r2SCAN+rVV10 gives hexafluorobutadiene adsorbed on Ru(0001), with a full layer of H in fcc hollows (molecular adsorption, coverage 0.99 nm⁻²) (remark: at best metastable, as a reacted form is lower in r2SCAN+rVV10) a net Bader charge of the adsorbate of -0.02 e and an adsorption-induced work function change of -0.25 eV.